{"formula": "ZnSi64", "sg": "P-43m", "xc": "HSE06", "calculated energy band gap [eV]": 0.16}
{"formula": "Na₃Sr(CO₃)(PO₄)", "sg": "P2₁", "xc": "r2SCAN + spin-orbit coupling", "spin-orbit-induced spin splitting in the valence band [meV]": 0.00, "conduction band spin-splitting energy [meV]": 0.00}
{"formula": "Mg2TaRh5B2", "sg": "P4/mbm", "xc": "r2SCAN", "D(E_F) with spin-orbit interaction [per eV per atom]": 0.24, "E_coh with spin-orbit coupling [eV per atom]": 5.57}
{"formula": "Ca₂MnBr₆", "sg": "P3̄1m", "xc": "r2SCAN+U+rVV10", "volume [Å³/atom]": 30.4}
{"formula": "La₂Ir₂Pt₂P₃", "sg": "I4̄m2", "xc": "r2SCAN", "calculated energy band gap [eV]": 0.00}
{"formula": "CeUSbN2", "sg": "I4mm", "xc": "r2SCAN", "remark": "metallic, and in good metals electrons carry most of the heat", "B/G ratio": 1.77, "longitudinal wave velocity [km/s]": 4.04, "transverse wave speed c_T [km/s]": 2.30, "v_m [km/s]": 2.55, "Debye temperature θ_D [K]": 283, "amorphous limit of the lattice thermal conductivity [W/mK]": 0.67}
{"formula": "MgPdAu₄", "sg": "C2/m", "xc": "r2SCAN", "density of states at the Fermi level [per eV per atom]": 0.28}
{"formula": "C₈H₅CoKO₅", "sg": "C2/c", "xc": "r2SCAN+rVV10", "magnetization M [μ_B/atom]": 0.00}
{"formula": "Y₅Bi", "sg": "Cmmm", "xc": "r2SCAN", "calculated energy band gap [eV]": 0.00}
{"formula": "PuSBr", "sg": "Pmmn", "xc": "r2SCAN+rVV10", "centroid of the occupied Br 4p PDOS (E_VBM = 0) [eV]": -3.22}
{"formula": "Zr₃Cu₂Ga₄", "sg": "C2/m", "xc": "r2SCAN", "shear modulus [GPa]": 74.0, "E [GPa]": 186, "Poisson coefficient": 0.26, "D_calc [g/cm3]": 7.46, "bulk modulus [GPa]": 125, "universal elastic anisotropy (A_U)": 0.98}
{"formula": "SrIr₅Zn₇", "sg": "Imm2", "xc": "r2SCAN", "CIELAB lightness L*": 80, "color coordinate a*": -1, "CIELAB b* (+ yellow, − blue)": 4, "CIELAB chroma": 4}